{"compound": "L12 Ni3Fe", "system": "substitutional Cd on the Ni site, 1 out of 24", "method": "AM05", "remark": "doubtful: it includes the strain energy of another functional's geometry", "energy of substitution [eV]": 1.4}
{"compound": "CsHgBiF6", "space_group": "P312", "system": "neutral F interstitial, 27-atom cell, from the pure elements", "method": "PBEsol", "formation energy [eV]": -0.8}
{"compound": "LaAgSeSO8", "space_group": "#156", "method": "r2SCAN", "remark": "doubtful: two programs disagree under PBEsol", "direction-averaged hole mass mh (harmonic mean) [mₑ]": 4.969}
{"compound": "antifluorite potassium polonide", "system": "neutral K vacancy, supercell size: 24 atoms, chemical potential limit: Po-rich", "method": "r2SCAN", "formation energy [eV]": 1.2}
{"compound": "ordered HfSe1.5Te0.5", "space_group": "#6", "system": "atomically thin sheet, 1L", "method": "HSE06+D3", "electron affinity [eV]": 4.8}
{"compound": "Nb4AlC2P", "space_group": "#187", "system": "neutral Al-on-Nb antisite (site 1 of 2), pure-element reservoirs, 32-atom supercell", "method": "r2SCAN+SOC", "formation energy [eV]": 2.4}
{"compound": "ScZrPSe", "space_group": "R3m", "system": "(11-20) surface, 3.7 Å film", "method": "PBEsol", "workfunction [eV]": 4.0}
{"compound": "SbSeCl", "space_group": "#186", "system": "atomically thin sheet, number of layers: 2", "method": "HSE06+D3", "theoretical minimum direct band gap [eV]": 1.429}